DFT results

## rhombohedral CuLaO3, +2.4% [0001] uniaxial strain
HSE06 results
density of states N(E) averaged over approximately EF ± 0.2 eV: 0.203 states/eV per atom

## LuFrS2 in P63/mmc
PBEsol results
hole effective mass (harmonic mean over directions): 0.512 m0
G_VRH: 28.79 GPa
aggregate Young's modulus Y (VRH): 71.88 GPa
elastic stiffness c11: 84.22 GPa
elastic stiffness c12: 27.33 GPa

## Al2Ge4O11 in P-1
SCAN+rVV10 results
remark: doubtful: it includes the strain energy of another functional's geometry
formation energy per atom: -2.2 eV atom⁻¹

## NbNiAl2 in Pmmn
r2SCAN results
formation energy per atom: -0.4 eV atom⁻¹